DFT results

| crystal | symmetry | functional | volume [Å³ per atom] |
|---|---|---|---|
| SnBaNa2S4 | #121 | DFT (r2SCAN) | 26.6 |
| Al5Mn24 | #217 | DFT (r2SCAN) | 13.5 |